Computed values

Compound  Space group  Case  Functional  Remark  Result  observed
Pt<sub>2</sub>Te<sub>2</sub>Cl<sub>3</sub>F  #1  -  HISS  -  computed band gap 1.72 eV  -
corundum-type vanadium sesquioxide  -  -  DFT (r2SCAN)  -  density of states within about 0.4 eV of the Fermi level 0.479 states/eV per atom; spin polarisation near the Fermi level 99.14 %; largest spin moment on one atom 1.660 μB  ordered moment = 1.2 μB (for V)
V2S3Se  Pm  -  r2SCAN+D3(BJ)  -  volume 18.1 Å³ per atom  -
InAl2P2As  I-4m2  -3% biaxial strain in the (110) plane  r2SCAN+D4  -  volume 22.0 Å³ per atom  -
BaMg  #221  -  DFT (LDA)  -  density of states within about 0.2 eV of the Fermi level 0.844 states/eV per atom; mean Fermi velocity 4.972 10⁵ m/s  -
zinc gallium telluride  #111  using the ZnAl<sub>2</sub>Te<sub>4</sub> cell parameters  DFT (LDA)  -  computed smallest direct gap 0.558 eV  unstrained ZnGa2Te4 (defect chalcopyrite, I-4): band gap = 1.35 eV (298 K, structure uncertain)
Pt2Ni3  R-3m  -  optB88-vdW  doubtful: it includes the strain energy of another functional's geometry  formation energy 0.01 eV per atom  -
Sn<sub>2</sub>Pb<sub>3</sub>S<sub>2</sub>Te<sub>3</sub>  #8  -  DFT (r2SCAN)  -  volume 31.0 Å³ per atom  -
platinum digermanide  #225  -  DFT (LDA)  -  density of states within about 0.2 eV of the Fermi level 0.459 states/eV per atom; mean Fermi velocity 7.319 10⁵ m/s  -
MoFe<sub>3</sub>Si<sub>2</sub>  #123  uniaxial strain ε = +0.8% along [001]  hybrid DFT (HSE06)  -  computed band gap 0.00 eV  -
Ni<sub>2</sub>Cd<sub>3</sub>  #164  -  hybrid DFT (HSE06)  -  density of states within about 0.2 eV of the Fermi level 0.382 states/eV per atom  -
HgPb3Se4  P-43m  -  PET-OMAD-S (machine-learned potential)  -  highest zone-centre vibration of the computed cell 155.9 cm⁻¹  -
PtCuAl2  I4/mmm  -  DFT-PBEsol  -  lattice constant a 4.217 Å; lattice constant c 6.123 Å; density 9.532 g/cm³; mean distance to the nearest neighbour 2.606 Å  -
TaNbO<sub>2</sub>Br<sub>4</sub>I<sub>2</sub>  #8  uniaxial strain ε = +0.8% along [001]  SevenNet-0+D3(BJ) (machine-learned potential)  -  lowest optical phonon at the zone centre (negative if imaginary) -108.5 cm⁻¹  -
Li<sub>2</sub>InAsS<sub>4</sub>  #121  -  DFT-PBEsol  -  volume 20.6 Å³ per atom  -
RbCuSe  #194  -  OFR2  -  hole mass (harmonic mean over directions) 0.162 m_e  -
sodium hexasulfide  #44  -  AM05  -  density of states within about 0.2 eV of the Fermi level 0.164 states/eV per atom; mean Fermi velocity 5.380 10⁵ m/s  -
W<sub>5</sub>Mo<sub>3</sub>  #6  -  TPSS  -  density of states within about 0.2 eV of the Fermi level 0.453 states/eV per atom  -
Cu<sub>2</sub>CoCrO<sub>4</sub>  #12  +2.4% equibiaxial strain in (001), other strain components zero  DFT-PBEsol  doubtful  energy relative to the unstrained cell 11.56 meV/atom  -
TiPt<sub>2</sub>  #71  -  HSEsol  -  computed band gap 0.00 eV  -
AlPS<sub>3</sub>Se  #1  -  DFT (r2SCAN)  -  lattice constant a 5.640 Å; lattice constant b 5.746 Å; lattice constant c 5.917 Å; density 2.705 g/cm³; mean distance to the nearest neighbour 2.119 Å  -
NaRuPb2O6  R3  -  DFT-PBEsol  -  density of states within about 0.2 eV of the Fermi level 0.320 states/eV per atom; spin polarisation near the Fermi level 38.95 %; shear modulus (Hill average) 31.13 GPa; Young's modulus (Hill average) 81.44 GPa; elastic constant C11 145.9 GPa; elastic constant C12 75.28 GPa  -
MgPb<sub>2</sub>Zn<sub>2</sub>S<sub>5</sub>  #160  -  hybrid DFT (HSE06)  -  volume 20.4 Å³ per atom  -
KRb₃Pd₂H₄  Amm2  -2.4% [010] uniaxial strain  hybrid DFT (HSE06)  -  computed band gap 1.55 eV  -